Calculated properties

## clean Ru(0001) surface, butyltrihydroxysilane adsorbed, slab cell with a surface area of 1.01 nm²
RPBE//r2SCAN+rVV10 results
remark: not checked against measurements
adsorption energy for molecular (undissociated) adsorption, negative if favourable: 0.24 eV

## hydroxyl-covered (-111) face of monoclinic-phase HfO2 with 2.3 singly coordinated and 2.3 bridging OH species per nm², aniline adsorbed, slab cell with a surface area of 1.31 nm²
optB88-vdW//r2SCAN+rVV10 results
remark: not checked against measurements
adsorption energy for molecular (undissociated) adsorption, negative if favourable: -1.66 eV